r2SCAN run on antipolar orthorhombic (Pbca) ZrO2 with Gd on 12.5% of the cation sites and compensating vacancies on 3.12% of the O sites, clamped to the polar phase's (111) plane at +2% biaxial strain, in its own lowest orientation, one quasi-random Zr28Gd4O62 cell (remark: not checked against measurements; the polar phase is strongly distorted; a more distorted form of the stress-free polar phase is lower) finished: total energy relative to the ferroelectric orthorhombic (Pca2_1) film = -18.2 meV per formula unit
r2SCAN run on HfO2:In (Pca2₁, 6.25% cation-site substitution, 1.56% of O sites vacant for charge balance), Hf30In2O63 SQS supercell, one configuration, matched to the polar phase's (001) plane at -2% biaxial strain, own lowest-energy orientation (remark: not checked against measurements) finished: total energy relative to the ferroelectric orthorhombic (Pca2_1) film = -24.6 meV per formula unit
r2SCAN+rVV10 run on P42/nmc-phase Hf0.5Zr0.5O2 (tetragonal), Hf16Zr16O64 SQS supercell, one configuration, matched to the polar phase's (101) plane at -3% biaxial strain, own lowest-energy orientation (remark: this method missed its lab check) finished: total energy relative to the ferroelectric orthorhombic (Pca2_1) film = 47.1 meV per formula unit
r2SCAN+rVV10 run on P21/c monoclinic phase of Hf0.5Zr0.5O2 with Sr dopants at 3.12% of cation sites and charge-neutralizing O vacancies at 1.56% of sites, Zr16Hf15SrO63 SQS supercell, one configuration, matched to the polar phase's (111) plane at +1% biaxial strain, own lowest-energy orientation (remark: not checked against measurements) finished: total energy relative to the ferroelectric orthorhombic (Pca2_1) film = 29.8 meV per formula unit
PBEsol run on tetragonal (P42/nmc) phase of ZrO2 doped with La on 6.25% of cation sites, with 1.56% of the O sites vacant for charge compensation, Zr30La2O63 SQS supercell, one configuration, matched to the polar phase's (001) plane at -1% biaxial strain, own lowest-energy orientation (remark: the same calculation in r2SCAN+rVV10 missed its lab check) finished: total energy relative to the ferroelectric orthorhombic (Pca2_1) film = 0.4 meV per formula unit
HSE06 on r2SCAN+rVV10 geometries run on ZrO2:Y (Pca2₁, 12.5% cation-site substitution, 3.12% of O sites vacant for charge balance), Zr28Y4O62 SQS supercell, one configuration, matched to the polar phase's (001) plane at -2% biaxial strain, own lowest-energy orientation (remark: not checked against measurements; a more distorted form of the stress-free polar phase is lower) finished: total energy relative to the ferroelectric orthorhombic (Pca2_1) film = -22.5 meV per formula unit
HSE06 on r2SCAN+rVV10 geometries run on antipolar orthorhombic (Pbca) Hf0.5Zr0.5O2 with Mg on 6.25% of the cation sites and compensating vacancies on 3.12% of the O sites, clamped to the polar phase's (001) plane at +2% biaxial strain, in its own lowest orientation, one quasi-random Hf15Zr15Mg2O62 cell (remark: not checked against measurements) finished: total energy relative to the ferroelectric orthorhombic (Pca2_1) film = -11.8 meV per formula unit
LDA run on tetragonal (P42/nmc) Hf0.5Zr0.5O2 with Lu on 6.25% of the cation sites and compensating vacancies on 1.56% of the O sites, clamped to the polar phase's (001) plane at -2% biaxial strain, in its own lowest orientation, one quasi-random Hf15Zr15Lu2O63 cell (remark: the same calculation in r2SCAN+rVV10 missed its lab check) finished: total energy relative to the ferroelectric orthorhombic (Pca2_1) film = -5.2 meV per formula unit